r2SCAN gives RbHf7N8 (space group R-3m) an area fraction of the dominant facet family in the Wulff shape of 79 %, an equilibrium crystal shape (ECS) elongation of 1 and a sphericity of the Wulff shape of 0.50. r2SCAN gives LaRu2Si2 (space group I4/mmm) a transport spin polarization (negative if minority spins dominate) of 0.00 %, a lowest plasma frequency ωp along any direction of 3.37 eV, a largest principal plasma frequency of 5.49 eV, a resistivity × mean free path (ρλ) of 16.8 10⁻¹⁶ Ω m², a product of bulk resistivity and mean free path along the most favourable axis of 10.3 10⁻¹⁶ Ω m² and a resistivity scaling figure of merit ρ0 × λ (worst axis) of 24.7 10⁻¹⁶ Ω m². r2SCAN predicts that the (001) facet of orthorhombic NiFe2AsTe2 (space group #63) (slab: large) has a r2SCAN-calculated oxygen adsorption energy ΔE_O of 1.46 eV, a r2SCAN Ead(OH) of 1.06 eV and an E_ads(O) − E_ads(OH) (r²SCAN) of 0.40 eV. r2SCANh predicts that rhombohedral Li12Ge2S5 (space group #166) has a calculated smallest direct band-gap energy Eg,dir of 1.80 eV, a calculated electronic band gap Eg with SOC included of 1.57 eV, a ρ_calc of 2.14 g/cm³ and an energy above the lowest-energy combination of other phases of 20 meV atom⁻¹. r2SCAN gives tetragonal Cs3SbO (space group #115) a ρ_calc of 4.37 g/cm³, an energy above the lowest-energy combination of other phases of 78 meV atom⁻¹ and a cohesion energy of 2.46 eV per atom. PBEsol gives the (0001) facet of hexagonal Hf6Sn3C4 (space group #194) a surface energy per unit area of 0.76 J m-2. r2SCAN predicts that orthorhombic BaTe2O7 (space group #19) has a ρ_calc of 5.34 g/cm³, an energy above the lowest-energy combination of other phases of 24 meV atom⁻¹ and a cohesion energy of 4.17 eV per atom. BEEF-vdW, on RPBE's structures predicts that the (0001) facet of trigonal Ti12Ta8PdPt2Au9C16 (space group #164) (slab: large) has a H adsorption energy (BEEF-vdW) of 0.02 eV, an E_ads of OH (BEEF-vdW) of 0.71 eV and a ΔE_H* − ΔE_OH* (BEEF-vdW) of -0.69 eV. r2SCAN predicts that monoclinic MgHgSi2O6 (space group #15) has a ρ_calc of 5.44 g/cm³, an energy above the lowest-energy combination of other phases of 9 meV atom⁻¹ and a cohesion energy of 5.37 eV per atom. HSE06 gives monoclinic K2Ag8MnAl5F28 (space group #10) a calculated electronic band gap of 3.23 eV. optB86b-vdW gives monoclinic BiInS (space group #12) a V/N of 29.4 Å³ per atom. r2SCAN gives tetragonal Nb6AgBi (space group #129) a V/N of 19.7 Å³ per atom. HSE06 gives LiGeSeS (space group P-1) a V/N of 23.0 Å³ per atom. r2SCAN+U predicts that triclinic Ba3CuV4(PO4)8 (space group #1) has a formation energy of -2.64 eV per atom. G0W0 with spin-orbit coupling predicts that monoclinic LiCa3AlAs2S2 (space group #10) has a calculated electronic band gap of 2.27 eV. HSE06 predicts that Be3AlN3 (space group P-31m) has a calculated smallest direct band-gap energy Eg,dir of 5.55 eV.